Calculated properties

BAs [#216], pure shear stress on the (110) plane in the [001] direction by RPBE -> τ$_{true}$(γ = 21%) 25.9 GPa, τ$_{true}$(γ = 23.2%) 26.3 GPa, τ$_{true}$(γ = 24.5%) 26.2 GPa, τ$_{true}$(γ = 25.4%) 25.8 GPa, τ$_{true}$(γ = 26.2%) 24.8 GPa, τ$_{true}$(γ = 28%) -1.27 GPa
RuSi [#221], pure shear stress on the (110) plane in the [001] direction by DFT (r2SCAN) -> τ$_{true}$(γ = 1.4%) 1.05 GPa, τ$_{true}$(γ = 3.5%) 2.86 GPa, τ$_{true}$(γ = 7%) 6.33 GPa, τ$_{true}$(γ = 10.5%) 9.78 GPa
ZrO2 [P21/c], baddeleyite structure, axes a < b < c, β = 99°, in shear on (110) along [001], other stresses relaxed by RPBE -> τ$_{true}$(γ = 12.2%) 5.05 GPa, τ$_{true}$(γ = 14%) 4.20 GPa
RhSi [#198], B20 structure, (001)[010] shear, other stresses relaxed by DFT (r2SCAN) -> τ$_{true}$(γ = 1.4%) 1.44 GPa, τ$_{true}$(γ = 3.5%) 3.55 GPa, τ$_{true}$(γ = 7%) 6.86 GPa, τ$_{true}$(γ = 10.5%) 9.60 GPa, τ$_{true}$(γ = 12.2%) 10.6 GPa, τ$_{true}$(γ = 14%) 11.3 GPa
Mo$_2$C [#60], ζ-Fe$_2$N type, a < c < b, (100)[001] shear, other stresses relaxed by DFT-PBEsol -> τ$_{true}$(γ = 17.5%) 22.5 GPa, τ$_{true}$(γ = 21%) 21.9 GPa
Fe [#229], pure shear stress on the (112) plane in the [11$\bar{1}$] direction by DFT-PBEsol (remark: functionals differ widely for this metal) -> τ$_{true}$(γ = 1.4%) 1.29 GPa, τ$_{true}$(γ = 3.5%) 3.27 GPa, τ$_{true}$(γ = 7%) 6.49 GPa, τ$_{true}$(γ = 10.5%) 9.28 GPa, τ$_{true}$(γ = 14%) 11.1 GPa, τ$_{true}$(γ = 17.5%) 12.5 GPa
AlAs [#216], pure shear stress on the (111) plane in the [$\bar{1}$$\bar{1}$2] direction by DFT-PBEsol -> τ$_{true}$(γ = 21%) 8.18 GPa, τ$_{true}$(γ = 24.5%) 9.25 GPa, τ$_{true}$(γ = 28%) 9.83 GPa
HfC [#225], pure shear stress on the (111) plane in the [11$\bar{2}$] direction by DFT (r2SCAN) (remark: past the first instability in r2SCAN) -> τ$_{true}$(γ = 21%) 40.2 GPa, τ$_{true}$(γ = 24.5%) 45.1 GPa, τ$_{true}$(γ = 28%) 49.1 GPa, τ$_{true}$(γ = 31.5%) 52.4 GPa, τ$_{true}$(γ = 35%) 54.7 GPa, τ$_{true}$(γ = 38.5%) 56.1 GPa
CuI [#216], pure shear stress on the (111) plane in the [11$\bar{2}$] direction by RPBE -> τ$_{true}$(γ = 21%) 1.58 GPa, τ$_{true}$(γ = 24.5%) 1.72 GPa, τ$_{true}$(γ = 28%) 1.84 GPa, τ$_{true}$(γ = 31.5%) 1.93 GPa, τ$_{true}$(γ = 35%) 1.99 GPa, τ$_{true}$(γ = 36.8%) 2.00 GPa
AlMo$_3$ [#223], Cr$_3$Si-type, (001)[110] shear, other stress components relaxed by DFT (r2SCAN) -> τ$_{true}$(γ = 21%) 19.5 GPa, τ$_{true}$(γ = 24.5%) 21.2 GPa, τ$_{true}$(γ = 28%) 22.3 GPa, τ$_{true}$(γ = 31.5%) 22.7 GPa, τ$_{true}$(γ = 35%) 22.3 GPa, τ$_{true}$(γ = 38.5%) 20.1 GPa
PdCu [#221], pure shear stress on the (110) plane in the [1$\bar{1}$1] direction by RPBE (remark: so low a stress is rough, and there may be a later peak) -> τ$_{true}$(γ = 1.4%) 0.27 GPa, τ$_{true}$(γ = 3.5%) 0.62 GPa
NaCl [#225], pure shear stress on the (111) plane in the [11$\bar{2}$] direction by RPBE (remark: past the first instability in r2SCAN) -> τ$_{true}$(γ = 36.8%) 2.96 GPa, τ$_{true}$(γ = 38.5%) 2.95 GPa, τ$_{true}$(γ = 42%) 2.91 GPa, τ$_{true}$(γ = 45.5%) 2.83 GPa